Q: What does DFT (r2SCAN) give for TaCoB4 (space group P6/mmm)?
A: The compression modulus is 298 GPa.

Task: estimate the DFT (r2SCAN) result for Y5Rh4Ga (space group P4/mmm).
Answer: compression modulus 103 GPa

Task: estimate the DFT (r2SCAN) result for LaPdGe2 (space group Cmcm).
Answer: compression modulus 97 GPa

Task: estimate the DFT (r2SCAN) result for TiPd2 (space group Immm).
Answer: compression modulus 178 GPa

Task: estimate the DFT (r2SCAN) result for W2Co3Ir3 (space group Pm).
Answer: compression modulus 294 GPa

Q: What does DFT (r2SCAN) give for BaMg6Ga2 (space group P4/mmm)?
A: The compression modulus is 40 GPa.

Q: What does DFT (r2SCAN) give for Ca2PtGa (space group P21/m)?
A: The compression modulus is 50 GPa.

Q: What does DFT (r2SCAN) give for V2Ni3Si (space group R-3m)?
A: The compression modulus is 198 GPa.

Task: estimate the DFT (r2SCAN) result for ZnRu2O6 (space group P321).
Answer: compression modulus 226 GPa

Q: What does r2SCAN+U give for MgV(CO3)2 (space group R-3)?
A: The compression modulus is 121 GPa.

Task: estimate the DFT (r2SCAN) result for Sc5Pd4Si6 (space group Immm).
Answer: compression modulus 132 GPa

Q: What does DFT (r2SCAN) give for ZrTi4Mn (space group C2/m)?
A: The compression modulus is 125 GPa.

Task: estimate the r2SCAN+U result for SrCrTi(PO4)3 (space group R3c).
Answer: compression modulus 135 GPa

Task: estimate the DFT (r2SCAN) result for La3MnAl3Si2 (space group P-62m).
Answer: compression modulus 72 GPa

Q: What does DFT (r2SCAN) give for Ag2Ga2Sn (space group C2/m)?
A: The compression modulus is 66 GPa.

Task: estimate the r2SCAN+rVV10 result for MgSnTe2 (space group R-3m).
Answer: compression modulus 49 GPa

Task: estimate the DFT (r2SCAN) result for Ti2FePt2CuAl2 (space group P-4m2).
Answer: compression modulus 178 GPa

Q: What does DFT (r2SCAN) give for Zr5Rh3 (space group P63/mcm)?
A: The compression modulus is 150 GPa.

Task: estimate the DFT (r2SCAN) result for ZrRhSn (space group P-62m).
Answer: compression modulus 157 GPa

Task: estimate the r2SCAN+rVV10 result for C36H44 (space group P-1).
Answer: compression modulus 14 GPa

Q: What does DFT (r2SCAN) give for ScTiSn (space group P4/nmm)?
A: The compression modulus is 88 GPa.

Task: estimate the DFT (r2SCAN) result for Sc4FeGa12 (space group Im-3m).
Answer: compression modulus 92 GPa

Q: What does r2SCAN+U give for BaLuCo4O7 (space group Pna21)?
A: The compression modulus is 128 GPa.

Q: What does DFT (r2SCAN) give for Sr2AgF6 (space group Cmce)?
A: The compression modulus is 68 GPa.